Computed values

At the r2SCAN meta-GGA level, TiOs2Sn [Fm-3m] (on the lattice of TiOs2Ge) shows a density of electronic states g(E) within roughly 0.2 eV on either side of the Fermi level of 0.037 states/eV per atom. At the TASK level, Al$_{2}$ZrHf [Amm2, orthorhombic] shows a density of electronic states g(E) within roughly 0.2 eV on either side of the Fermi level of 0.508 states/eV per atom and an average band velocity magnitude at E$_{F}$ of 5.435 10⁵ m/s. According to revTPSS, niggliite (SnPt) has a density of electronic states g(E) within roughly 0.2 eV on either side of the Fermi level of 0.359 states/eV per atom and an average band velocity magnitude at E$_{F}$ of 9.999 10⁵ m/s. According to HSE06 hybrid DFT, SbTlF$_{6}$ [R$\bar{3}$, rhombohedral] (remark: doubtful) has a CBM effective mass of 0.74 m_e. At the r2SCAN meta-GGA level, PtNiGeSi [Pmn21] shows a unit cell dimension a of 3.541 angstrom, a unit-cell edge length b of 5.456 angstrom, a length of lattice vector c of 5.919 angstrom, a crystal density of 10.30 g cm⁻³ and an average nearest-neighbor distance of 2.369 angstrom. At the DFT (PBEsol) level, Bi$_{2}$PdLa [P4/nmm, tetragonal] shows a cell volume per atom of 26.4 Å^3/atom. At the DFT (PBEsol) level, K2MgGeSe3S [Cm] shows a cell volume per atom of 25.5 Å^3/atom. At the r2SCAN meta-GGA level, BaCuSbSe3 [P21/m] shows a minimum optical phonon frequency ω$_{min}$ at the Γ point (imaginary modes negative) of 29.46 1/cm.